Simulation summary

According to r²SCAN, Au6 Ge3 Sr1 in R3 has a position of the reflectivity dip of 670 nm and a R at the reflectance dip of 55 %.
At the r²SCAN level, CaRu2Al9 in P6/mmm shows a position of the reflectivity dip of 430 nm and a R at the reflectance dip of 55 %.
According to r²SCAN, Cu2 Ga5 Mg5 in C2/m has a position of the reflectivity dip of 580 nm and a R at the reflectance dip of 70 %.
At the r2SCAN+rVV10 level, In3 Se1 Te2 in I4/mmm shows a position of the reflectivity dip of 700 nm and a R at the reflectance dip of 9 %.